First-principles data

compound, symmetry, functional, E_f [eV per atom]
monoclinic MgNbVIr3Sb3, Cm, r²SCAN, -0.61
BaMn2OTe2, Pmmn, r²SCAN+rVV10, -1.56